First-principles data

[r²SCAN] ScAu2Al (Fm-3m): width of the hyperbolic energy window = 0.00 eV, chroma C* = 16, lightness index L* = 80, redness (a*) = 3, b* value = 16, smallest eigenvalue of the plasma frequency tensor = 6.25 eV
[Boltzmann equation in PET-OMat, on a structure that the potential relaxed and DFT didn't] calcium lanthanum ruthenium oxide (Ca2LaRuO6) (Pc), temperature: 300 (remark: without scattering by spins): mean LTC at 300 K (phonon Boltzmann equation, machine-learned force field) = 1.66 W/m-K, lattice thermal conductivity along the most conductive direction at 300 K from the Boltzmann transport equation with a machine-learned potential = 1.77 W/m-K, lowest principal lattice thermal conductivity (LTC) at 300 K from a phonon BTE calculation with a machine learning potential (MLP) = 1.56 W/m-K, ratio of maximum to minimum directional lattice thermal conductivity at 300 K from the Boltzmann transport equation with a machine learning interatomic potential = 1.14, κL,avg (300 K, isotopically pure, BTE, MLIP) = 1.66 W/m-K, lattice contribution to the a-axis thermal conductivity at 300 K (MLFF + BTE) = 1.59 W/m-K